Simulation summary

Task: estimate the MACE-MPA-0 (machine-learned potential) result for Ga1 In4 Te5 (space group C2/m).
Answer: lowest optical phonon at the zone centre (negative if imaginary) 41.61 cm⁻¹

Q: What does PBEsol give for Cr1 O4 Pb1 (space group Cmmm)?
A: The lowest optical phonon at the zone centre (negative if imaginary) is 72.72 cm⁻¹.

Q: What does MACE-MPA-0 (machine-learned potential) give for Sn2GeSi (space group R3m)?
A: The lowest optical phonon at the zone centre (negative if imaginary) is 52.37 cm⁻¹.

Task: estimate the PET-OMat-S+D3(BJ) (machine-learned potential) result for In2 S1 Se1 (space group P-3m1).
Answer: lowest optical phonon at the zone centre (negative if imaginary) 19.00 cm⁻¹

Task: estimate the MACE-MPA-0+D3(BJ) (machine-learned potential) result for Mo2 S3 Se3 W1 (space group Cm).
Answer: lowest optical phonon at the zone centre (negative if imaginary) 92.03 cm⁻¹

Task: estimate the PBEsol result for Ga1 In1 N1 Sb1 (space group R3m).
Answer: lowest optical phonon at the zone centre (negative if imaginary) 57.03 cm⁻¹

Q: What does PET-OMat-S (machine-learned potential) give for CoCuSi2 (space group Pmc21) (remark: doubtful: it relaxed to a cell whose proportions differ from the given one's by over 8%)?
A: The lowest optical phonon at the zone centre (negative if imaginary) is 132.6 cm⁻¹.

Q: What does SevenNet-0+D3(BJ) (machine-learned potential) give for Mo3 Na1 S3 (space group P6_3/m)?
A: The lowest optical phonon at the zone centre (negative if imaginary) is 61.42 cm⁻¹.

Q: What does MACE-MPA-0 (machine-learned potential) give for Be3ZnO4 (space group Amm2)?
A: The lowest optical phonon at the zone centre (negative if imaginary) is 106.1 cm⁻¹.

Q: What does PET-OMat-S (machine-learned potential) give for Cs1 Lu2 Rb1 Se4 (space group C2/m)?
A: The lowest optical phonon at the zone centre (negative if imaginary) is 49.96 cm⁻¹.

Task: estimate the MACE-MPA-0 (machine-learned potential) result for Hg5 Se4 Te1 (space group I-4m2).
Answer: lowest optical phonon at the zone centre (negative if imaginary) 20.54 cm⁻¹

Task: estimate the PET-OMat-S (machine-learned potential) result for Al1 Bi1 Ni1 Pd1 (space group Pmn2_1).
Answer: lowest optical phonon at the zone centre (negative if imaginary) 63.18 cm⁻¹

Task: estimate the PET-OMat-S (machine-learned potential) result for SnGeSSe (space group Pmc21).
Answer: lowest optical phonon at the zone centre (negative if imaginary) 27.32 cm⁻¹

Q: What does PBEsol give for Ga1 In3 Se2 Te2 (space group C2)?
A: The lowest optical phonon at the zone centre (negative if imaginary) is -38.14 cm⁻¹.

Task: estimate the PET-OMat-S (machine-learned potential) result for Ti2HgSn (space group Pmmm).
Answer: lowest optical phonon at the zone centre (negative if imaginary) 65.92 cm⁻¹

Q: What does SevenNet-0 (machine-learned potential) give for Bi1 Na1 Y1 (space group I4/mmm)?
A: The lowest optical phonon at the zone centre (negative if imaginary) is 42.22 cm⁻¹.

Task: estimate the PBEsol result for Al2 C1 S1 (space group R3m).
Answer: lowest optical phonon at the zone centre (negative if imaginary) 142.7 cm⁻¹

Q: What does rVV10 give for an atomically thin sheet of C (space group R-3m) (thickness of 4 layers)?
A: The lowest optical phonon at the zone centre (negative if imaginary) is -30.38 cm⁻¹.

Task: estimate the MACE-MPA-0 (machine-learned potential) result for Ge1 Ni2 Si1 (space group Pmm2).
Answer: lowest optical phonon at the zone centre (negative if imaginary) 117.2 cm⁻¹

Q: What does PBEsol give for Cu2CdTiS4 (space group I-42m)?
A: The lowest optical phonon at the zone centre (negative if imaginary) is 58.59 cm⁻¹.

Task: estimate the PET-OMat-S (machine-learned potential) result for Co1 Fe2 Mn1 (space group Imm2).
Answer: lowest optical phonon at the zone centre (negative if imaginary) 165.0 cm⁻¹

Task: estimate the PET-OMat-S (machine-learned potential) result for As1 Cd2 I1 (space group R3m).
Answer: lowest optical phonon at the zone centre (negative if imaginary) 31.38 cm⁻¹

Q: What does PET-OMAD-S (machine-learned potential) give for As1 Nb2 P1 (space group Imm2)?
A: The lowest optical phonon at the zone centre (negative if imaginary) is 149.8 cm⁻¹.

Task: estimate the PET-OMAD-S (machine-learned potential) result for Pb4SnSeTe4 (space group R3m).
Answer: lowest optical phonon at the zone centre (negative if imaginary) 31.21 cm⁻¹

Q: What does PET-OMat-S (machine-learned potential) give for Pb5 S4 Se1 (space group R-3m)?
A: The lowest optical phonon at the zone centre (negative if imaginary) is 27.49 cm⁻¹.

Q: What does PBE give for Nb3 Ru4 Ta1 (space group Cmmm)?
A: The lowest optical phonon at the zone centre (negative if imaginary) is 37.49 cm⁻¹.

Q: What does MACE-MPA-0 (machine-learned potential) give for La1 N1 O4 (space group I4_1/amd)?
A: The lowest optical phonon at the zone centre (negative if imaginary) is 105.7 cm⁻¹.

Q: What does PBEsol give for Al1 Li2 O4 V1 (space group Pmmn)?
A: The lowest optical phonon at the zone centre (negative if imaginary) is 101.1 cm⁻¹.

Task: estimate the PET-MAD-S 1.6 (machine-learned potential) result for ZrTiSiGe (space group P21/m).
Answer: lowest optical phonon at the zone centre (negative if imaginary) 116.9 cm⁻¹

Q: What does PET-OMat-S (machine-learned potential) give for WMoSb2 (space group P-6m2)?
A: The lowest optical phonon at the zone centre (negative if imaginary) is 140.4 cm⁻¹.

Q: What does PBEsol give for FeAs4 (space group C2/c)?
A: The lowest optical phonon at the zone centre (negative if imaginary) is 68.99 cm⁻¹.

Q: What does PBEsol give for MgZnSe2 (space group P3m1)?
A: The lowest optical phonon at the zone centre (negative if imaginary) is 49.13 cm⁻¹ and the mean electronic relative permittivity is 5.978.